bare (010) surface of β-Ga<sub>2</sub>O<sub>3</sub>, etch step CHF3(g) → CF2 (near the surface, with no covalent bond to it) + F (on 2 Ga) + H (on 1 O) (CHF3 breaking its C-F bond), A<sub>cell</sub> = 1.37 nm² by r2SCAN+rVV10 (remark: other bonds change too; the surface is metastable, as it has a lower form; charges from the smooth valence density) => Bader charge on the reacting Ga in the TS 1.92 e, Bader charge on the reacting O in the TS -1.24 e, Bader charge on the reacting C in the TS 1.42 e, Bader charge on the reacting F in the TS -0.70 e
α-cristobalite SiO2(101) with 4.9 single silanols per nm², reaction O-GaEt2* + N2O → O-GaEt(OEt)* + N2 (oxidant's insertion; following O-H* + GaEt3 → O-GaEt2* + C2H6; the grafted Ga is bonded to one O and one OH of the surface), 1.63 nm² cell by r2SCAN+rVV10 (remark: charges from the smooth valence density) => net Bader charge of the reacting Ga at the TS 1.50 e, net Bader charge of the reacting C at the TS -0.24 e, net Bader charge of the reacting N at the TS -0.01 e, net Bader charge of the reacting O at the TS -0.58 e